Calculated properties

1. Sr-Au-In compound Sr4Au9In13 (P-6m2): r²SCAN magnetization M 0.0 μB/atom
2. strontium iron oxide SrFe2O6 (P-31m): r²SCAN magnetization M 0.0 μB/atom
3. KB5C (I4/mmm): r²SCAN magnetization M 0.0 μB/atom
4. NaB3S (P4/mbm): GGA-PBE magnetization M 0.0 μB/atom
5. rubidium barium bismuth iodide Rb3Ba2BiI4 (R-3m): r²SCAN magnetization M 0.0 μB/atom
6. potassium iron bromide KFeBr3 (Pnma): r2SCAN+U+rVV10 magnetization M 0.0 μB/atom
7. Li-Th-Rh-Pb compound LiThRhPb (F-43m): r²SCAN magnetization M 0.0 μB/atom
8. molybdenum cobalt boride MoCoB2 (Pnma): r²SCAN magnetization M 0.0 μB/atom
9. thulium platinum boride TmPt3B (I4mm): GGA-PBE (remark: 4f moments left out) magnetization M 0.0 μB/atom
10. hafnium ruthenium germanide Hf3Ru2Ge3 (Cmcm): GGA-PBE magnetization M 0.0 μB/atom
11. AgCd2GaO4 (I-42m): HSE06 magnetization M 0.0 μB/atom
12. BrF5 (I4): r2SCAN+rVV10 magnetization M 0.0 μB/atom
13. Be4Br3F5 (P1): HSE06 magnetization M 0.0 μB/atom
14. VOF (Pca21): GGA-PBE magnetization M 0.7 μB/atom
15. Mn2Pt2Al (I4/mmm): r²SCAN magnetization M 0.0 μB/atom
16. sodium iron oxide Na3Fe2O5 (P1): r²SCAN magnetization M 0.1 μB/atom
17. K2Be5H12 (P1): r²SCAN magnetization M 0.0 μB/atom
18. quadruple perovskite CaCu3Mn4O12 (Im-3): GGA-PBE magnetization M 0.5 μB/atom
19. magnesium beryllium phosphide Mg2BeP2 (I-42d): HSE06 magnetization M 0.0 μB/atom
20. Ba2IrH5 (Cc): r²SCAN magnetization M 0.0 μB/atom
21. gadolinium yttrium sulfide GdYS3 (Cmcm): r2SCAN+rVV10 magnetization M 1.4 μB/atom
22. lutetium manganese silicide LuMn4Si2 (Cmmm): r²SCAN magnetization M 0.0 μB/atom
23. strontium rhodium hydride SrRhH7 (P2/c): LDA magnetization M 0.0 μB/atom
24. Hf-Nb-Cr compound HfNbCr4 (F-43m): r²SCAN magnetization M 0.0 μB/atom
25. calcium nickel arsenide CaNi2As2 (I4/mmm): r2SCAN+rVV10 magnetization M 0.0 μB/atom
26. Li4Ni3O3F4 (I4/mmm): r2SCAN+U magnetization M 0.0 μB/atom
27. niobium boride NbB2 (I41/amd): GGA-PBE magnetization M 0.0 μB/atom
28. LaB2O4Cl (P-1): r²SCAN magnetization M 0.0 μB/atom
29. PdAsSe (P213): GGA-PBE magnetization M 0.0 μB/atom
30. calcium chromium fluoride Ca2CrF6 (Imma): GGA-PBE magnetization M 0.0 μB/atom
31. NaAg(CN)2 (P63/mmc): r²SCAN magnetization M 0.0 μB/atom
32. ThNiBN (P4/nmm): r²SCAN magnetization M 0.0 μB/atom